Calculations on Cr8Co in I4/mmm, tetragonal (uniaxial strain ε = -1.2% along [100]) with r²SCAN yield a calculated band-gap energy of 0.00 eV.